* AlMe3 adsorbed on bare GaSb(110), coverage 0.63 per nm², intact: r²SCAN+rVV10 min. d(Al–Sb), adsorbate Al to surface Sb 2.75 Å, min. d(C–Ga), adsorbate C to surface Ga 2.09 Å, largest-magnitude change in Al-C bond length on adsorption (signed) 0.334 Å